{"formula": "CaCdSi", "sg": "P63/mmc, No. 194", "xc": "GGA-PBEsol", "magnetic moment [μB/atom]": 0.00}
{"formula": "K3GaV2O8", "sg": "P-3m1, No. 164", "xc": "r²SCAN", "magnetic moment [μB/atom]": 0.00}
{"formula": "Pb2CdCl2F4", "sg": "I4/mmm, No. 139", "xc": "r2SCAN+rVV10", "magnetic moment [μB/atom]": 0.00}
{"formula": "CsPd3Tl2", "sg": "P-3m1", "xc": "r2SCAN+rVV10", "magnetic moment [μB/atom]": 0.00}
{"formula": "TaV2B6", "sg": "P6/mmm, No. 191", "xc": "r²SCAN", "magnetic moment [μB/atom]": 0.00}
{"formula": "Hf4Ge5Te3", "sg": "C2/m, No. 12", "xc": "r²SCAN", "magnetic moment [μB/atom]": 0.00}
{"formula": "KScSeS", "sg": "P3m1, No. 156", "xc": "r2SCAN+rVV10", "magnetic moment [μB/atom]": 0.00}
{"formula": "GdLu2Cd3", "sg": "Cmcm, No. 63", "xc": "r²SCAN", "magnetic moment [μB/atom]": 1.40}
{"formula": "TlGaO2", "sg": "R32, No. 155", "xc": "r2SCAN+rVV10", "magnetic moment [μB/atom]": 0.00}
{"formula": "ThUSi", "sg": "P21/m, No. 11", "xc": "r²SCAN", "magnetic moment [μB/atom]": 0.69}
{"formula": "Na5(N3)Cl4", "sg": "R-3m", "xc": "r²SCAN", "magnetic moment [μB/atom]": 0.00}
{"formula": "LaFeGe3", "sg": "I4mm, No. 107", "xc": "LDA", "magnetic moment [μB/atom]": 0.00}
{"formula": "CdAs2H6I2", "sg": "C2/m", "xc": "r2SCAN+rVV10", "magnetic moment [μB/atom]": 0.00}
{"formula": "InAlWO6", "sg": "P312, No. 149", "xc": "r2SCAN+rVV10", "magnetic moment [μB/atom]": 0.00}
{"formula": "CaBiO2Cl", "sg": "Cmcm, No. 63", "xc": "r2SCAN+rVV10", "magnetic moment [μB/atom]": 0.00}
{"formula": "Th2N2Te", "sg": "I4/mmm, No. 139", "xc": "r2SCAN+rVV10", "magnetic moment [μB/atom]": 0.00}
{"formula": "NaThBi4", "sg": "Cmcm, No. 63", "xc": "r2SCAN+rVV10", "magnetic moment [μB/atom]": 0.00}
{"formula": "barium magnesium carbonate", "sg": "R-3c, No. 167", "xc": "HSE06+D3", "magnetic moment [μB/atom]": 0.00}
{"formula": "Pd3Tl", "sg": "Pm-3m", "xc": "r²SCAN", "magnetic moment [μB/atom]": 0.00}
{"formula": "CuHgCl3", "sg": "C2221", "xc": "r2SCAN+rVV10", "magnetic moment [μB/atom]": 0.00}
{"formula": "Ca3Pt", "sg": "Pnma, No. 62", "xc": "r²SCAN", "magnetic moment [μB/atom]": 0.00}
{"formula": "Al2TeS2", "sg": "I41md", "xc": "r2SCAN+rVV10", "magnetic moment [μB/atom]": 0.00}
{"formula": "Rh2BeSi", "sg": "Fm-3m, No. 225", "xc": "r²SCAN", "magnetic moment [μB/atom]": 0.00}
{"formula": "Tl2Cu2SiS4", "sg": "Ibam", "xc": "r2SCAN+rVV10", "magnetic moment [μB/atom]": 0.00}